DFT results

| compound | space group | system | functional | remark | surface energy [J/m²] |
|---|---|---|---|---|---|
| Ca-Mg compound CaMg | Cmmm, #65 | (100) face, 3.9 Å thick film | MEAM (force field) | - | 0.56 |
| zirconium titanium nitride ZrTiN₂ | C2/m, #12 | (010) face, 4.7 Å thick film | DFT-PBEsol | - | 2.90 |
| wurtzite gallium mononitride | - | (101̄0) face, 13.8 Å thick film | Tersoff (force field) | - | 1.83 |
| monoclinic cobalt monogermanide | - | (100) face, 17.1 Å thick film | DFT-r2SCAN | doubtful: it includes the strain energy of another functional's geometry | 1.84 |